Compound, Space group, Functional, Result
CrPd6Ga, P4/mmm, r²SCAN, N_3d(E_F) of Cr in states/(eV·Cr atom) 1.60; N_4d(E_F) of Pd in states/(eV·Pd atom) 0.87; N_4s(E_F) of Ga in states/(eV·Ga atom) 0.13; N_4p(E_F) of Ga in states/(eV·Ga atom) 0.21
Sn2CuBa, Cmmm, r²SCAN, N_5d(E_F) of Ba in states/(eV·Ba atom) 0.49; N_3d(E_F) of Cu in states/(eV·Cu atom) 0.14; N_5s(E_F) of Sn in states/(eV·Sn atom) 0.047; N_5p(E_F) of Sn in states/(eV·Sn atom) 0.47
Ni2V4N, Fd-3m, r²SCAN, N_3d(E_F) of V in states/(eV·V atom) 0.79; N_3d(E_F) of Ni in states/(eV·Ni atom) 0.48; N_2p(E_F) of N in states/(eV·N atom) 0.045
CuNi5Ti2, I4/mmm, r²SCAN, N_3d(E_F) of Ti in states/(eV·Ti atom) 2.10; N_3d(E_F) of Ni in states/(eV·Ni atom) 0.59; N_3d(E_F) of Cu in states/(eV·Cu atom) 0.34
LaCeCu2Ge2, P-3m1, r²SCAN, N_5d(E_F) of La in states/(eV·La atom) 0.41; N_4f(E_F) of La in states/(eV·La atom) 0.021; N_5d(E_F) of Ce in states/(eV·Ce atom) 0.33; N_4f(E_F) of Ce in states/(eV·Ce atom) 0.23; N_3d(E_F) of Cu in states/(eV·Cu atom) 0.047; N_4s(E_F) of Ge in states/(eV·Ge atom) 0.003
CrFeRh14, P4/mmm, r²SCAN, N_3d(E_F) of Cr in states/(eV·Cr atom) 0.96; N_3d(E_F) of Fe in states/(eV·Fe atom) 0.50; N_4d(E_F) of Rh in states/(eV·Rh atom) 1.10
Sc2YGeC, P4/mmm, r²SCAN, N_4d(E_F) of Y in states/(eV·Y atom) 0.59; N_3d(E_F) of Sc in states/(eV·Sc atom) 0.79; N_4s(E_F) of Ge in states/(eV·Ge atom) 0.006; N_4p(E_F) of Ge in states/(eV·Ge atom) 0.017; N_2p(E_F) of C in states/(eV·C atom) 0.036
RuFeLa2Si2, P-4m2, r²SCAN, N_5d(E_F) of La in states/(eV·La atom) 0.89; N_4f(E_F) of La in states/(eV·La atom) 0.073; N_3d(E_F) of Fe in states/(eV·Fe atom) 0.91; N_4d(E_F) of Ru in states/(eV·Ru atom) 0.41; N_3p(E_F) of Si in states/(eV·Si atom) 0.21
Y4CBi2, I4/mmm, r²SCAN+rVV10, N_4d(E_F) of Y in states/(eV·Y atom) 1.16; N_2p(E_F) of C in states/(eV·C atom) 0.12; N_6s(E_F) of Bi in states/(eV·Bi atom) 0.013; N_6p(E_F) of Bi in states/(eV·Bi atom) 0.090
Pd7SnSb2As2, I4/mmm, r²SCAN, N_4d(E_F) of Pd in states/(eV·Pd atom) 0.17; N_5s(E_F) of Sn in states/(eV·Sn atom) 0.046; N_5p(E_F) of Sn in states/(eV·Sn atom) 0.24; N_5s(E_F) of Sb in states/(eV·Sb atom) 0.059; N_5p(E_F) of Sb in states/(eV·Sb atom) 0.46; N_4s(E_F) of As in states/(eV·As atom) 0.016
Sn4Ca3Te8, C2/m, r²SCAN+rVV10, N_3d(E_F) of Ca in states/(eV·Ca atom) 0.088; N_5s(E_F) of Sn in states/(eV·Sn atom) 0.22; N_5p(E_F) of Sn in states/(eV·Sn atom) 0.062; N_5s(E_F) of Te in states/(eV·Te atom) 0.005; N_5p(E_F) of Te in states/(eV·Te atom) 0.24
Co4DyB, P6/mmm, r²SCAN, N_5d(E_F) of Dy in states/(eV·Dy atom) 0.28; N_3d(E_F) of Co in states/(eV·Co atom) 0.62; N_2p(E_F) of B in states/(eV·B atom) 0.23
CuPd2Co, R-3m, r²SCAN, N_3d(E_F) of Co in states/(eV·Co atom) 1.55; N_4d(E_F) of Pd in states/(eV·Pd atom) 0.62; N_3d(E_F) of Cu in states/(eV·Cu atom) 0.12
IrTaCa, P4/nmm, r²SCAN, N_3d(E_F) of Ca in states/(eV·Ca atom) 0.36; N_5d(E_F) of Ta in states/(eV·Ta atom) 0.68; N_5d(E_F) of Ir in states/(eV·Ir atom) 0.22
Li6Sb2S7, C2/m, r²SCAN, N_5s(E_F) of Sb in states/(eV·Sb atom) 0.10; N_5p(E_F) of Sb in states/(eV·Sb atom) 0.044; N_3p(E_F) of S in states/(eV·S atom) 0.082
Zn3Cu4Ni, C2/m, r²SCAN, N_3d(E_F) of Ni in states/(eV·Ni atom) 0.65; N_3d(E_F) of Cu in states/(eV·Cu atom) 0.084; N_3d(E_F) of Zn in states/(eV·Zn atom) 0.008